Simulation summary

PBE predicts that Ho4CoCd in F-43m has a lattice parameter along the a axis of 13.36 Å.
LDA gives Li7TaO6 in R3 (under uniaxial strain of -1% in the [0001] direction) a lattice parameter along the a axis of 5.461 Å, a lattice constant c of 14.27 Å, a density of 4.401 g/cm3, a mean nearest-neighbour (NN) spacing of 1.886 Å, a shortest O–neighbor distance in the first coordination shell of 1.827 Å and a maximum first-shell O–neighbour separation r_max of 2.047 Å.
r2SCAN predicts that Hf2Zr3Ti3Si8 in Pmm2 (at 9 GPa) (remark: doubtful: the cell's symmetry or starting geometry may have kept it from a lower structure) has a lattice parameter along the a axis of 3.738 Å, a b-axis lattice constant of 7.601 Å, a lattice constant c of 8.719 Å, a density of 6.696 g/cm3, a mean nearest-neighbour (NN) spacing of 2.641 Å and a shortest Hf–neighbor distance in the first coordination shell of 2.680 Å.
r2SCAN predicts that Zr3TaAl2C2 in P3m1 has a lattice parameter along the a axis of 3.251 Å, a lattice constant c of 14.41 Å, a density of 6.707 g/cm3, a mean nearest-neighbour (NN) spacing of 2.433 Å, a shortest C–neighbor distance in the first coordination shell of 2.205 Å and a maximum first-shell C–neighbour separation r_max of 2.301 Å.
LDA predicts that BaSrZr2O6 in Amm2 has a lattice parameter along the a axis of 8.254 Å, a b-axis lattice constant of 5.840 Å, a lattice constant c of 5.860 Å, a density of 5.919 g/cm3 and a mean nearest-neighbour (NN) spacing of 2.191 Å.
PBE+U gives CrMn2PO7 in Cm a lattice parameter along the a axis of 6.316 Å, a b-axis lattice constant of 8.686 Å, a lattice constant c of 4.893 Å and an interaxial angle β in the conventional cell of 101.0 degrees.
PBEsol gives NiCu2Al in R-3m a lattice parameter along the a axis of 2.608 Å, a lattice constant c of 24.34 Å, a density of 7.392 g/cm3, a mean nearest-neighbour (NN) spacing of 2.506 Å, a shortest Cu–neighbor distance in the first coordination shell of 2.486 Å and a maximum first-shell Cu–neighbour separation r_max of 2.608 Å.
Experiment gives Rb2NaFeF6 (Fm-3m) a = 8.462 Å (elpasolite). PBE predicts that Rb2NaFeF6 in Fm-3m has a lattice parameter along the a axis of 8.614 Å, a density of 3.780 g/cm3 and a mean nearest-neighbour (NN) spacing of 2.225 Å.
PBE+D3(BJ) predicts that Bi4O4Cl3Br in Amm2 (biaxial ε∥ = +3%, (001) plane) has a lattice parameter along the a axis of 4.031 Å, a b-axis lattice constant of 8.062 Å, a lattice constant c of 14.42 Å, a density of 7.699 g/cm3, a mean nearest-neighbour (NN) spacing of 2.613 Å and a shortest Cl–neighbor distance in the first coordination shell of 3.094 Å.
PBE+D3(BJ) gives V2WMoS8 in P-6m2 (-3% biaxial strain in the (0001) plane) a lattice parameter along the a axis of 3.050 Å, a lattice constant c of 23.92 Å, a density of 5.498 g/cm3, a mean nearest-neighbour (NN) spacing of 2.350 Å, a shortest W–neighbor distance in the first coordination shell of 2.388 Å and a maximum first-shell W–neighbour separation r_max of 2.388 Å.
PBEsol gives TaNb2CN2 in Immm (under uniaxial strain of +1.5% in the [010] direction) a lattice parameter along the a axis of 3.111 Å, a b-axis lattice constant of 4.464 Å, a lattice constant c of 9.331 Å, a density of 10.43 g/cm3, a mean nearest-neighbour (NN) spacing of 2.175 Å and a shortest C–neighbor distance in the first coordination shell of 2.164 Å.
PBE+D3(BJ) gives Ga2TeSe in P-6m2 (under uniaxial strain of +0.8% in the [1-100] direction) a lattice parameter along the a axis of 3.955 Å, a lattice constant c of 16.24 Å, a density of 5.249 g/cm3, a mean nearest-neighbour (NN) spacing of 2.513 Å, a shortest Te–neighbor distance in the first coordination shell of 2.642 Å and a maximum first-shell Te–neighbour separation r_max of 2.646 Å.
PBE predicts that TaNb3N4 in Pm (+0.5% uniaxial strain along [010]) has a lattice parameter along the a axis of 5.643 Å, a b-axis lattice constant of 3.240 Å, a lattice constant c of 5.726 Å, a density of 8.180 g/cm3 and a mean nearest-neighbour (NN) spacing of 2.053 Å.
PBE gives PrNi2Sb2 in I4/mmm (remark: not the ground state) a lattice parameter along the a axis of 4.358 Å, a lattice constant c of 10.85 Å, a density of 8.092 g/cm3 and a mean nearest-neighbour (NN) spacing of 2.690 Å.
PBEsol predicts that InGaPAs in R3m (under uniaxial strain of +0.75% in the [0001] direction) has a lattice parameter along the a axis of 4.062 Å, a lattice constant c of 20.27 Å, a density of 4.995 g/cm3, a mean nearest-neighbour (NN) spacing of 2.476 Å, a shortest Ga–neighbor distance in the first coordination shell of 2.451 Å and a maximum first-shell Ga–neighbour separation r_max of 2.451 Å.
Experiment gives ZrRu (CsCl type, Pm-3m) at ambient pressure a = 3.25 Å. PBE gives B2 ZrRu in Pm-3m (at 12 GPa) a lattice parameter along the a axis of 3.203 Å, a density of 9.721 g/cm3, a mean nearest-neighbour (NN) spacing of 2.774 Å, a shortest Zr–neighbor distance in the first coordination shell of 2.774 Å, a maximum first-shell Zr–neighbour separation r_max of 2.774 Å and a relative volume change of -5.640 %.
PBE predicts that Fe4CoPt3 in I4/mmm (biaxial ε∥ = +1.2%, (001) plane) has a lattice parameter along the a axis of 3.857 Å, a lattice constant c of 14.53 Å, a density of 13.34 g/cm3, a mean nearest-neighbour (NN) spacing of 2.626 Å, a shortest Co–neighbor distance in the first coordination shell of 2.604 Å and a maximum first-shell Co–neighbour separation r_max of 2.727 Å.
rev-vdW-DF2 predicts that CuFeSeTe in Pmm2 (+0.8% biaxial strain in the (001) plane) has a lattice parameter along the a axis of 3.914 Å, a b-axis lattice constant of 3.916 Å, a lattice constant c of 5.667 Å, a density of 6.232 g/cm3, a mean nearest-neighbour (NN) spacing of 2.463 Å and a shortest Se–neighbor distance in the first coordination shell of 2.419 Å.
PBEsol predicts that PbCdGeS4 in I-4 (biaxial ε∥ = +1.2%, (001) plane) has a lattice parameter along the a axis of 6.632 Å, a lattice constant c of 8.654 Å, a density of 4.541 g/cm3, a mean nearest-neighbour (NN) spacing of 2.361 Å, a shortest Cd–neighbor distance in the first coordination shell of 2.520 Å and a maximum first-shell Cd–neighbour separation r_max of 2.520 Å.
PBE predicts that a two-dimensional crystal of NbMoS3Se (uniaxial Δa/a0 = +0.75%, with a the shortest lattice vector) has a lattice parameter along the a axis of 3.338 Å, a b-axis lattice constant of 5.726 Å, a mean nearest-neighbour (NN) spacing of 2.452 Å, a height difference Δz between the highest and lowest atoms of 3.262 Å, a shortest Nb–neighbor distance in the first coordination shell of 2.463 Å and a maximum first-shell Nb–neighbour separation r_max of 2.620 Å.
PBE gives Rb6BiAs in P4/mmm (at 1.5 GPa) a lattice parameter along the a axis of 6.032 Å, a lattice constant c of 8.634 Å, a density of 4.211 g/cm3, a mean nearest-neighbour (NN) spacing of 3.681 Å, a shortest Rb–neighbor distance in the first coordination shell of 3.652 Å and a maximum first-shell Rb–neighbour separation r_max of 4.516 Å.
In the lab, HfN (Fm-3m) shows a = 4.54 Å (rock-salt) and a density of 14 g/cm³. PBE gives B1 HfN a lattice parameter along the a axis of 4.535 Å, a density of 13.71 g/cm3 and a mean nearest-neighbour (NN) spacing of 2.267 Å.
PBE gives NiAu in R-3m (biaxial ε∥ = -2%, (0001) plane) a lattice parameter along the a axis of 2.753 Å, a lattice constant c of 13.11 Å, a density of 14.80 g/cm3, a mean nearest-neighbour (NN) spacing of 2.702 Å, a shortest Ni–neighbor distance in the first coordination shell of 2.702 Å and a maximum first-shell Ni–neighbour separation r_max of 2.753 Å.
In the lab, AgNbO3 (Pm-3m) shows a = 3.96 Å (cubic Pm-3m, 903 K). In the lab, AgNbO3 (phase not stated) shows a density of 6.8 g/cm³ (theoretical (X-ray) density). PBEsol predicts that cubic perovskite AgNbO3 has a lattice parameter along the a axis of 3.943 Å, a density of 6.739 g/cm3 and a mean nearest-neighbour (NN) spacing of 2.135 Å.